{"formula": "CaCdF4", "sg": "R-3m", "case": "+2.25% biaxial strain in the (10-10) plane, other dimensions held", "xc": "GGA-PBE", "mean electron effective mass [electron masses]": 0.57}
{"formula": "SnSSe", "case": "sheet, +1.2% uniaxial strain along a shortest lattice vector", "xc": "r²SCAN", "remark": "doubtful", "electron affinity [eV]": 5.45}